Crystal & Space group & System & Functional & Remark & Static permittivity \\
\hline
Cd2GeSe4 & No. 121 & - & GGA-PBEsol & doubtful & 10.6 \\
Rb2GeSeTe & No. 11 & on the lattice of K2GeSeTe & r2SCAN meta-GGA & - & 11.0 \\